When AlBaNbO5 [C2/c] is calculated with DFT-PBEsol, the mean atomic volume is 14.0 A^3/atom.
We ran PET-OMAD-S (machine-learned potential) on InAl5As6 [C2] and found that its mean atomic volume is 23.7 A^3/atom.
We ran DFT-HSE06 on Y4GaAu3 [Cm] and found that its mean atomic volume is 23.9 A^3/atom.
We ran SevenNet-0 (machine-learned potential) on HfRhNiSn [F-43m] and found that its mean atomic volume is 16.5 A^3/atom.
When CaS2Zn [Pmmn] is calculated with DFT-PBEsol, the mean atomic volume is 19.0 A^3/atom.
When ordered Mg0.75Zn0.25Se [I-42m] is calculated with SCAN+rVV10, the mean atomic volume is 25.0 A^3/atom.
We ran DFT-PBEsol on H5NiSr2 [I4mm] and found that its mean atomic volume is 12.5 A^3/atom.
We ran r2SCAN-L on B2La [P6/mmm] and found that its mean atomic volume is 13.8 A^3/atom.
We ran PET-OMat-S (machine-learned potential) on Al2Ga2In2N3P3 [Pmm2] and found that its mean atomic volume is 17.1 A^3/atom.
We ran SevenNet-0 (machine-learned potential) on Al3RhSc3Sn2 [P-62m] and found that its mean atomic volume is 19.8 A^3/atom.
We ran TM on Cu3LiSe4Zr [P-43m] and found that its mean atomic volume is 21.1 A^3/atom.
We ran DFT-PBEsol on Bi3Se2TeY6 [C2/m] and found that its mean atomic volume is 27.5 A^3/atom.